Calculated properties

| compound | system | functional | remark | mean atomic charge of Pr from Bader analysis [e] | mean atomic charge of Hf from Bader analysis [e] | mean atomic charge of Zr from Bader analysis [e] | mean atomic charge of O from Bader analysis [e] |
|---|---|---|---|---|---|---|---|
| P42/nmc-phase Hf₀.₅Zr₀.₅O₂ whose cation sites are 6.25% Pr and whose O sites are 1.56% vacant, the vacancies compensating the dopant | no applied stress, one SQS realization with cell contents Hf₁₅Zr₁₅Pr₂O₆₃ | r²SCAN+rVV10 | the tetragonal cell is distorted, and is tetragonal only on average | 2.23 | 2.73 | 2.69 | -1.36 |